Simulation summary

[DFT-PBEsol] KGaS2 (space group I4/mcm): elastic constant C13 = 9.41 GPa, elastic constant C33 = 112.2 GPa, elastic constant C44 = 14.92 GPa, Poisson's ratio (Hill average) = 0.239, longitudinal speed of sound in a polycrystal = 4.177 km/s, transverse speed of sound in a polycrystal = 2.445 km/s